Calculated properties

r2SCAN meta-GGA gives Hf2NiGa3 [Cm] a net moment of 0.00 μB per atom.

r2SCAN meta-GGA gives Mg14InBi [P-6m2] a volume of 22.9 Å³ per atom.

r2SCAN+DMFT at 600 K with a fixed double counting gives Pr2Mn3CoGe4 [P-4m2] (double counting: fixed, kelvin: 600) (remark: 4f levels left out) a magnetic ions' share of the states at the poorer edge of the gap by DMFT, taken as 0 if there is no gap or a wide band sets it of 0.00 %.

PBEsol+DMFT at 600 K with a fixed double counting, paramagnetic predicts that GdCoGa2 [Cmmm] has a paramagnet's gap by DMFT of 0.0 eV, a mass enhancement by DMFT of 1.27, an electronic heat capacity coefficient γ by DMFT, per formula unit of 10.4 mJ/(mol K²), a largest instantaneous local moment along one axis by DMFT of 1.44 μB and a paramagnet's largest lasting local moment along one axis by DMFT of 0.24 μB.